Calculated properties

| formula | system | functional | remark | result |
|---|---|---|---|---|
| TiO2 with an amorphous structure | reaction Ti-O + H2S → Ti-SH + H-O of one molecule with one Ti-O bond, averaged over 2 representative bonds | rev-vdW-DF2 on r²SCAN+rVV10 geometries | barely checked against measurements; a learned potential made the glass; probably about 0.2 eV too low, to judge by coupled cluster on molecules; the search is unsure in glasses with a metal; many such bonds gave no path; the molecule may have easier ways to react; at some sites the attacked bond doesn't fully break; at some sites it includes a lasting rearrangement of the glass | transition-state energy (relative to the free gas and the empty glass) 3.55 eV |
| amorphous SiOₓ with x = 1.5 (modelled as Si44O66) | reaction Si-O + NH3 → Si-NH2 + H-O of one molecule with one Si-O bond, at one 1.62 Å bond picked as typical, with the attacked Si bonded to 3 O and 1 Si, and the leaving O to 2 Si at an angle of 150° to the bond | r²SCAN on r²SCAN+rVV10 geometries | barely checked against measurements; the glass is a bond-switching model; probably about 0.2 eV too low, to judge by coupled cluster on molecules | transition-state energy (relative to the free gas and the empty glass) 2.13 eV; activation barrier (from the molecule's lowest state beside the bond) 2.43 eV |
| amorphous SiOCN with 11 at.% H (Si40O40N18C10H14 model) | reaction Si-O + HBr → Si-Br + H-O of one molecule with one Si-O bond, attack at the Si of one SiO3N1 unit, 1.62 Å bond taken as typical, leaving O shared by 2 Si with a bridging angle of 120° | PBE0-D3(BJ) on r²SCAN+rVV10 geometries | barely checked against measurements; the glass is a bond-switching model; probably about 0.2 eV too low, to judge by coupled cluster on molecules; the highest of 2 saddles; the attacked bond doesn't fully break; the search may have missed a lower form | transition-state energy (relative to the free gas and the empty glass) 2.31 eV; activation barrier (from the molecule's lowest state beside the bond) 2.81 eV |
| WO3 with an amorphous structure | reaction W-O + H2O → W-OH + H-O of one molecule with one W-O bond, typical W–O site, d = 1.69 Å, attacked W coordinated by 5 O, leaving O coordinated by 1 W | r²SCAN on r²SCAN+rVV10 geometries | barely checked against measurements; a learned potential made the glass; its cells are open ones, with large voids; probably about 0.2 eV too low, to judge by coupled cluster on molecules; the search is unsure in glasses with a metal; the attacked bond doesn't fully break | transition-state energy (relative to the free gas and the empty glass) 0.51 eV; activation barrier (from the molecule's lowest state beside the bond) 1.01 eV |
| InGaZnO4 with an amorphous structure | reaction Ga-O + CH3OH → Ga-OCH3 + H-O of one molecule with one Ga-O bond, for one 1.91 Å Ga–O bond chosen for a low-energy transition state, attacked Ga bonded to 5 O, leaving O bonded to 2 Ga and 1 In at 104° and 105° to that bond | rev-vdW-DF2 on r²SCAN+rVV10 geometries | barely checked against measurements; a learned potential made the glass; other bonds change too; probably about 0.2 eV too low, to judge by coupled cluster on molecules; the search is unsure in glasses with a metal | transition-state energy (relative to the free gas and the empty glass) 0.93 eV |
| SiO2 glass with six Si atoms per OH group (represented by Si36O75H6) | reaction Si-O + H2S → Si-SH + H-O of one molecule with one Si-O bond, single 1.61 Å bond picked for low TS energy, attacked Si 4-fold coordinated by O, leaving O 2-fold coordinated by Si, bond angle at that O 140° | rev-vdW-DF2 on r²SCAN+rVV10 geometries | barely checked against measurements; the glass is a bond-switching model; probably about 0.2 eV too low, to judge by coupled cluster on molecules; the highest of 2 saddles | transition-state energy (relative to the free gas and the empty glass) 0.94 eV; activation barrier (from the molecule's lowest state beside the bond) 1.46 eV |
| a-SiC:H (42 at.% H, Si40C44H60) | reaction Si-C + CH3OH → Si-OCH3 + H-C of one molecule with one Si-C bond, scission of one typical 1.86 Å bond, first shell of attacked Si: 1 H + 3 C, of departing C: 4 Si, Si–C–Si angles involving this bond 95°, 104° and 109° | PBE0-D3(BJ) on r²SCAN+rVV10 geometries | barely checked against measurements; the glass is a bond-switching model; probably about 0.2 eV too low, to judge by coupled cluster on molecules | transition-state energy (relative to the free gas and the empty glass) 2.76 eV; activation barrier (from the molecule's lowest state beside the bond) 2.37 eV |
| GeO2 with an amorphous structure | reaction Ge-O + NH3 → Ge-NH2 + H-O of one molecule with one Ge-O bond, averaged over 3 representative bonds | PBE0-D3(BJ) on r²SCAN+rVV10 geometries | barely checked against measurements; a learned potential made the glass; probably about 0.2 eV too low, to judge by coupled cluster on molecules; at some sites the attacked bond doesn't fully break; a higher saddle may lie on the way; at some sites it includes a lasting rearrangement of the glass; at some sites a higher saddle may lie on the way | transition-state energy (relative to the free gas and the empty glass) 1.04 eV |